crystal & space group & method & frequency of the lowest Γ-point optical mode (negative values denote imaginary frequencies) [cm-1] \\
\hline
Ir & Fd-3m & LDA & -134.3 \\
ordered BaAl₀.₂₅Ga₀.₇₅SiH & P3m1 & MACE-MPA-0 (machine-learned potential) & 67.76 \\